First-principles data

compound & symmetry & theory & D$_{calc}$ [g/cm³] & E$_{compound}$ − E$_{competing}$ phases [meV per atom] & crystal binding energy relative to isolated atoms [eV/atom] & N(E$_{F}$) [per eV per atom] \\
\hline
FeCo$_{9}$Ge$_{20}$ & R$\bar{3}$m, No. 166 & r2SCAN & 7.64 & 89 & 4.15 & 0.40 \\